First-principles data

We ran HSE03 on Cu3Ag5 in I4mm, tetragonal and found that its DOS near EF (about ±0.2 eV) is 0.219 states/eV per atom.
When Al2Au5Ca2 in P4/mmm, tetragonal is calculated with DFT (PBEsol) (remark: doubtful), the DOS near EF (about ±0.2 eV) is 0.419 states/eV per atom.
When RhCo4NiGa2 in R-3m is calculated with DFT (PBEsol), the DOS near EF (about ±0.2 eV) is 1.055 states/eV per atom, the spin polarization around the Fermi energy is -55.72 % and the largest on-site spin moment is 1.265 Bohr magnetons.
When GaNiPdMn in I-4m2, tetragonal (biaxially strained by +2% in the (001) plane) is calculated with DFT-LDA, the DOS near EF (about ±0.2 eV) is 0.504 states/eV per atom, the mean Fermi speed is 3.755 10⁵ m/s, the spin polarization around the Fermi energy is -15.98 %, the largest on-site spin moment is 3.237 Bohr magnetons, the E_strain is 5.248 meV/atom and the avg. in-plane stress (+ = tension) is 3.050 GPa.
We ran hybrid DFT (HSE06) on NiZr2As2 in P6_3/mmc, hexagonal and found that its DOS near EF (about ±0.2 eV) is 0.140 states/eV per atom.
We ran r2SCAN+SOC on SnLa4SbTe2 in P2/m, monoclinic (with the lattice vectors of La4SnAsTe2) and found that its DOS near EF (about ±0.2 eV) is 0.317 states/eV per atom.
When CuSnCd2O4 in Imm2, orthorhombic is calculated with DFT-LDA (remark: doubtful: it relaxed to a cell whose proportions differ from the given one's by over 8%), the DOS near EF (about ±0.2 eV) is 0.383 states/eV per atom.
When Y4Zn3Ga in R-3m (at 3 GPa) is calculated with DFT (PBEsol), the DOS near EF (about ±0.2 eV) is 0.961 states/eV per atom.